Computed values

BaHg₃S₄ [I222] was studied in HSEsol, where its atomic volume equals 26 Å³/atom.
Li₃NiFeO₅ [C2] was studied in r2SCAN, where its density ρ equals 4.29 g/cm3, its ΔE vs. competing phases equals 34 meV per atom and its cohesive energy of the solid equals 4.56 eV atom⁻¹.
Within r2SCAN+U, MnTi₆TeO₁₆ [Cmmm] is found to have an atomic volume of 11 Å³/atom.
Within r2SCAN+rVV10, Tl4GdTe3 [I4/mcm] is found to have an atomic volume of 31 Å³/atom.
Pt₂Te₃ [R-3c] (spin-unpolarized) was studied in optB86b-vdW, where its ΔEf equals -0.2 eV atom⁻¹.
Within r2SCAN, stannite Ag₂ZnGeS₄ is found to have an atomic volume of 21 Å³/atom.
Within HSE06, Al₂VO₄(PO₄) [C2] is found to have a ΔEf of -2.8 eV atom⁻¹.
BaNi₂P₂ [I4/mmm] was studied in r2SCAN, where its magnetic moment equals 0.0 μ_B/atom.